Computed values

Formula & System & Method & Remark & Relative energy of the upright or heaped isomer with respect to the flat-lying isomer [eV] \\
\hline
antimony cluster of 3 atoms on Ru(0001) precovered with a complete H layer in fcc threefold hollows & unreacted with the surface & PBEsol & the same calculation in r2SCAN+rVV10 missed its lab check & 2.01 \\
a 5-atom Re cluster on bare cubic TaN(100), distorted & unreacted with the surface & PBEsol & the same calculation in r2SCAN+rVV10 missed its lab check; rests on an intact structure that is metastable against reacting with the surface; a soft, vacancy-free slab, unlike the real crystal; the flat form isn't level & -0.99 \\
Re cluster with 4 atoms on Ir(111) & unreacted with the surface & r2SCAN+rVV10 & this method missed its lab check & 1.39 \\
supported Ni5 cluster on low-cristobalite SiO$_{2}$(101) covered with OSiMe3 at 2.4 groups/nm² and OH at 2.4 groups/nm² & unreacted with the surface & rev-vdW-DF2 & the same calculation in r2SCAN+rVV10 missed its lab check; may include a change of the surface itself; an atom lies within the surface; rests on an intact structure that is metastable against reacting with the surface; the flat form isn't level & -0.87 \\